Simulation summary

According to r2SCAN shifted to the HSE06 gap, Ca2(SO4)(OH)2 in C2/c, #15 has a lowest photon energy with direct absorption coefficient α_dir ≥ 1 μm⁻¹ of 7.30 eV, a theoretical absorption onset energy minus bandgap of 0.23 eV, a lowest photon energy with direct absorption coefficient α_dir ≥ 10 μm⁻¹ of 8.55 eV, an absorption coefficient at 589 nm from direct transitions of 0.00 per μm and a η_max of an ideal 0.5 μm thick solar cell (direct transitions only) of 0.0 %. According to r2SCAN+rVV10 shifted to the HSE06 gap, Li2ThCl8 in C2/m, #12 has a lowest photon energy with direct absorption coefficient α_dir ≥ 1 μm⁻¹ of 4.32 eV, a theoretical absorption onset energy minus bandgap of 0.33 eV, a lowest photon energy with direct absorption coefficient α_dir ≥ 10 μm⁻¹ of 4.75 eV, an absorption coefficient at 589 nm from direct transitions of 0.00 per μm and a η_max of an ideal 0.5 μm thick solar cell (direct transitions only) of 0.0 %. According to r2SCAN shifted to the HSE06 gap, Sr4Mg3F14 in P-62m, #189 has a lowest photon energy with direct absorption coefficient α_dir ≥ 1 μm⁻¹ of 9.28 eV, a theoretical absorption onset energy minus bandgap of 0.02 eV, a lowest photon energy with direct absorption coefficient α_dir ≥ 10 μm⁻¹ of 10.03 eV, an absorption coefficient at 589 nm from direct transitions of 0.00 per μm and a η_max of an ideal 0.5 μm thick solar cell (direct transitions only) of 0.0 %. According to r2SCAN shifted to the HSE06 gap, Sr2(HF)2(HF2)2(PF6)F in P4122 has a lowest photon energy with direct absorption coefficient α_dir ≥ 1 μm⁻¹ of 10.24 eV, a theoretical absorption onset energy minus bandgap of 0.27 eV, a lowest photon energy with direct absorption coefficient α_dir ≥ 10 μm⁻¹ of 11.17 eV, an absorption coefficient at 589 nm from direct transitions of 0.00 per μm and a η_max of an ideal 0.5 μm thick solar cell (direct transitions only) of 0.0 %. According to r2SCAN shifted to the HSE06 gap, RbNaCeF6 in P-31c, #163 has a lowest photon energy with direct absorption coefficient α_dir ≥ 1 μm⁻¹ of 5.80 eV, a theoretical absorption onset energy minus bandgap of 0.28 eV, a lowest photon energy with direct absorption coefficient α_dir ≥ 10 μm⁻¹ of 6.04 eV, an absorption coefficient at 589 nm from direct transitions of 0.00 per μm and a η_max of an ideal 0.5 μm thick solar cell (direct transitions only) of 0.0 %. At the r2SCAN+U shifted to the HSE06 gap level, CsLiCeBr5 in C2/c, #15 shows a lowest photon energy with direct absorption coefficient α_dir ≥ 1 μm⁻¹ of 6.13 eV, a theoretical absorption onset energy minus bandgap of 1.33 eV, a lowest photon energy with direct absorption coefficient α_dir ≥ 10 μm⁻¹ of 7.08 eV, an absorption coefficient at 589 nm from direct transitions of 0.00 per μm and a η_max of an ideal 0.5 μm thick solar cell (direct transitions only) of 0.0 %. According to r2SCAN+U shifted to the HSE06 gap, rutile NiF2 in P42/mnm has a lowest photon energy with direct absorption coefficient α_dir ≥ 1 μm⁻¹ of 6.42 eV, a theoretical absorption onset energy minus bandgap of 0.45 eV, a lowest photon energy with direct absorption coefficient α_dir ≥ 10 μm⁻¹ of 6.65 eV, an absorption coefficient at 589 nm from direct transitions of 0.00 per μm and a η_max of an ideal 0.5 μm thick solar cell (direct transitions only) of 0.0 %. At the r2SCAN shifted to the HSE06 gap level, SrCa2S3 in P-3m1, #164 shows a lowest photon energy with direct absorption coefficient α_dir ≥ 1 μm⁻¹ of 4.16 eV, a theoretical absorption onset energy minus bandgap of 0.77 eV, a lowest photon energy with direct absorption coefficient α_dir ≥ 10 μm⁻¹ of 4.27 eV, an absorption coefficient at 589 nm from direct transitions of 0.00 per μm and a η_max of an ideal 0.5 μm thick solar cell (direct transitions only) of 0.0 %. According to r2SCAN+U shifted to the HSE06 gap, Na2SrUBr8 in P2/m, #10 has a lowest photon energy with direct absorption coefficient α_dir ≥ 1 μm⁻¹ of 3.00 eV, a theoretical absorption onset energy minus bandgap of 0.12 eV, a lowest photon energy with direct absorption coefficient α_dir ≥ 10 μm⁻¹ of 4.33 eV, an absorption coefficient at 589 nm from direct transitions of 0.00 per μm and a η_max of an ideal 0.5 μm thick solar cell (direct transitions only) of 3.1 %. According to r2SCAN+rVV10 shifted to the HSE06 gap, UCl3·6H2O in P2/c has a lowest photon energy with direct absorption coefficient α_dir ≥ 1 μm⁻¹ of 3.01 eV, a theoretical absorption onset energy minus bandgap of 0.20 eV, a lowest photon energy with direct absorption coefficient α_dir ≥ 10 μm⁻¹ of 3.82 eV, an absorption coefficient at 589 nm from direct transitions of 0.00 per μm and a η_max of an ideal 0.5 μm thick solar cell (direct transitions only) of 2.8 %. At the r2SCAN shifted to the HSE06 gap+SOC level, CaAgIrF6 in P-31c, #163 shows a lowest photon energy with direct absorption coefficient α_dir ≥ 1 μm⁻¹ of 3.91 eV, a theoretical absorption onset energy minus bandgap of 0.35 eV, a lowest photon energy with direct absorption coefficient α_dir ≥ 10 μm⁻¹ of 5.45 eV, an absorption coefficient at 589 nm from direct transitions of 0.00 per μm and a η_max of an ideal 0.5 μm thick solar cell (direct transitions only) of 0.2 %. At the r2SCAN+rVV10 shifted to the HSE06 gap level, C10H16O4 in P21, #4 shows a lowest photon energy with direct absorption coefficient α_dir ≥ 1 μm⁻¹ of 6.08 eV, a theoretical absorption onset energy minus bandgap of 0.11 eV, a lowest photon energy with direct absorption coefficient α_dir ≥ 10 μm⁻¹ of 7.35 eV, an absorption coefficient at 589 nm from direct transitions of 0.00 per μm and a η_max of an ideal 0.5 μm thick solar cell (direct transitions only) of 0.0 %. At the r2SCAN+rVV10 shifted to the HSE06 gap level, Rb2NaGeBr5 in Cmc21, #36 shows a lowest photon energy with direct absorption coefficient α_dir ≥ 1 μm⁻¹ of 3.62 eV, a theoretical absorption onset energy minus bandgap of 0.63 eV, a lowest photon energy with direct absorption coefficient α_dir ≥ 10 μm⁻¹ of 3.67 eV, an absorption coefficient at 589 nm from direct transitions of 0.00 per μm and a η_max of an ideal 0.5 μm thick solar cell (direct transitions only) of 0.8 %. At the r2SCAN shifted to the HSE06 gap level, Li2MoO3(TeO3) in P21/c, #14 shows a lowest photon energy with direct absorption coefficient α_dir ≥ 1 μm⁻¹ of 4.41 eV, a theoretical absorption onset energy minus bandgap of 0.15 eV, a lowest photon energy with direct absorption coefficient α_dir ≥ 10 μm⁻¹ of 4.60 eV, an absorption coefficient at 589 nm from direct transitions of 0.00 per μm and a η_max of an ideal 0.5 μm thick solar cell (direct transitions only) of 0.0 %. According to r2SCAN+rVV10 shifted to the HSE06 gap, C16H10BrNO3 in P-1, #2 has a lowest photon energy with direct absorption coefficient α_dir ≥ 1 μm⁻¹ of 2.85 eV, a theoretical absorption onset energy minus bandgap of 0.14 eV, a lowest photon energy with direct absorption coefficient α_dir ≥ 10 μm⁻¹ of 2.95 eV, an absorption coefficient at 589 nm from direct transitions of 0.00 per μm and a η_max of an ideal 0.5 μm thick solar cell (direct transitions only) of 6.1 %. According to r2SCAN shifted to the HSE06 gap, Sr4Nb2O9 in P63/m, #176 has a lowest photon energy with direct absorption coefficient α_dir ≥ 1 μm⁻¹ of 5.56 eV, a theoretical absorption onset energy minus bandgap of 0.14 eV, a lowest photon energy with direct absorption coefficient α_dir ≥ 10 μm⁻¹ of 6.06 eV, an absorption coefficient at 589 nm from direct transitions of 0.00 per μm and a η_max of an ideal 0.5 μm thick solar cell (direct transitions only) of 0.0 %. According to r2SCAN shifted to the HSE06 gap, 12R-Cs2NaAlF6 has a lowest photon energy with direct absorption coefficient α_dir ≥ 1 μm⁻¹ of 9.47 eV, a theoretical absorption onset energy minus bandgap of 0.26 eV, a lowest photon energy with direct absorption coefficient α_dir ≥ 10 μm⁻¹ of 10.17 eV, an absorption coefficient at 589 nm from direct transitions of 0.00 per μm and a η_max of an ideal 0.5 μm thick solar cell (direct transitions only) of 0.0 %. According to r2SCAN shifted to the HSE06 gap, CsSrH2F in P4/mmm, #123 has a lowest photon energy with direct absorption coefficient α_dir ≥ 1 μm⁻¹ of 3.81 eV, a theoretical absorption onset energy minus bandgap of 0.04 eV, a lowest photon energy with direct absorption coefficient α_dir ≥ 10 μm⁻¹ of 5.25 eV, an absorption coefficient at 589 nm from direct transitions of 0.00 per μm and a η_max of an ideal 0.5 μm thick solar cell (direct transitions only) of 0.2 %. At the r2SCAN shifted to the HSE06 gap level, Cs2Zn4V4O15 in C2/c, #15 shows a lowest photon energy with direct absorption coefficient α_dir ≥ 1 μm⁻¹ of 4.91 eV, a theoretical absorption onset energy minus bandgap of 0.01 eV, a lowest photon energy with direct absorption coefficient α_dir ≥ 10 μm⁻¹ of 5.13 eV, an absorption coefficient at 589 nm from direct transitions of 0.00 per μm and a η_max of an ideal 0.5 μm thick solar cell (direct transitions only) of 0.0 %. At the r2SCAN+rVV10 shifted to the HSE06 gap level, Cs6HgCl8 in R-3, #148 shows a lowest photon energy with direct absorption coefficient α_dir ≥ 1 μm⁻¹ of 4.58 eV, a theoretical absorption onset energy minus bandgap of 0.19 eV, a lowest photon energy with direct absorption coefficient α_dir ≥ 10 μm⁻¹ of 4.67 eV, an absorption coefficient at 589 nm from direct transitions of 0.00 per μm and a η_max of an ideal 0.5 μm thick solar cell (direct transitions only) of 0.0 %. At the r2SCAN+rVV10 shifted to the HSE06 gap level, C3H4Cl2CuN2S in P21/c, #14 shows a lowest photon energy with direct absorption coefficient α_dir ≥ 1 μm⁻¹ of 3.42 eV, a theoretical absorption onset energy minus bandgap of 0.07 eV, a lowest photon energy with direct absorption coefficient α_dir ≥ 10 μm⁻¹ of 4.64 eV, an absorption coefficient at 589 nm from direct transitions of 0.00 per μm and a η_max of an ideal 0.5 μm thick solar cell (direct transitions only) of 1.3 %. At the r2SCAN shifted to the HSE06 gap level, Ca2Al3O6F in P-1, #2 shows a lowest photon energy with direct absorption coefficient α_dir ≥ 1 μm⁻¹ of 6.77 eV, a theoretical absorption onset energy minus bandgap of 0.46 eV, a lowest photon energy with direct absorption coefficient α_dir ≥ 10 μm⁻¹ of 7.39 eV, an absorption coefficient at 589 nm from direct transitions of 0.00 per μm and a η_max of an ideal 0.5 μm thick solar cell (direct transitions only) of 0.0 %. At the r2SCAN shifted to the HSE06 gap level, Ba2Cu2P2Te2O13 in C2/c, #15 shows a lowest photon energy with direct absorption coefficient α_dir ≥ 1 μm⁻¹ of 3.98 eV, a theoretical absorption onset energy minus bandgap of 0.18 eV, a lowest photon energy with direct absorption coefficient α_dir ≥ 10 μm⁻¹ of 5.18 eV, an absorption coefficient at 589 nm from direct transitions of 0.00 per μm and a η_max of an ideal 0.5 μm thick solar cell (direct transitions only) of 0.0 %. According to r2SCAN+U shifted to the HSE06 gap, CsCaTiF6 in C2/m, #12 has a lowest photon energy with direct absorption coefficient α_dir ≥ 1 μm⁻¹ of 3.37 eV, a theoretical absorption onset energy minus bandgap of 0.05 eV, a lowest photon energy with direct absorption coefficient α_dir ≥ 10 μm⁻¹ of 3.39 eV, an absorption coefficient at 589 nm from direct transitions of 0.00 per μm and a η_max of an ideal 0.5 μm thick solar cell (direct transitions only) of 0.9 %.